DFT results

Task: estimate the PBEsol+DMFT result for tetragonal ScMnFeB2 in I-4m2.
Answer: largest lasting moment of a d shell in the paramagnet 1.188 μB and largest instantaneous moment of a d shell 2.223 μB

Task: estimate the HSE06 result for trigonal MgCd2SSe2 in P3m1.
Answer: calculated smallest direct gap 1.791 eV and hole mass (harmonic mean over directions) 0.543 m_e

Q: What does r2SCAN+SOC give for NaBa3Ru2O9 in P-3m1?
A: The density of states within about 0.4 eV of the Fermi level is 0.616 states/eV per atom.

Task: estimate the r2SCAN+SOC result for Sn substituting for In in La3RhIn3Si2 in P31m (1 in 9) (remark: doubtful: it includes the strain energy of another functional's geometry).
Answer: substitution energy 0.18 eV

Task: estimate the HSEsol result for the tetragonal SrMg2InGe(100) surface in I4mm (film thickness 6.8 Å).
Answer: calculated band gap 0.00 eV

Q: What does optB88-vdW give for a film with its surfaces parallel to the (010) planes of ScZrZn2 (approx. thickness: 14 Å, orientation: {110} (parent cubic basis), substitution: Lu for outermost Sc)?
A: The density of states within about 0.2 eV of the Fermi level is 0.845 states/eV per atom.

Q: What does PBEsol give for a (010) film of Fe2CoPt3 (about 11 Å thick ({110} on the underlying tetragonal axes), with Ru for the outermost Fe)?
A: The work function is 5.22 eV.

Task: estimate the LDA result for the (110) surface of beta-TaNO in P21/c (10.5 Å film).
Answer: ionization energy 5.52 eV